With HSE06, we obtain for BaPt2Cu3 (#191) a bulk modulus B of 99 GPa.